First-principles data

| Formula | Case | Method | Remark | Quadrupole coupling C_Q of ⁶⁷Zn [MHz] | Field-gradient asymmetry η |
|---|---|---|---|---|---|
| am-InGaZnO4 | Zn atom (bonded to 5 O at 1.96 to 2.31 Å), pristine structure from quench run 1 | r²SCAN | such values missed their lab check; a learned potential made the glass | -22.7 | 0.28 |